Computed values

At the LDA level, Hg2Pb2AsP2Sb (space group C2) (on the lattice of Cd2Pb2AsP2Sb) shows a density of states N(E) averaged over approximately E_F ± 0.2 eV of 0.144 states/eV per atom.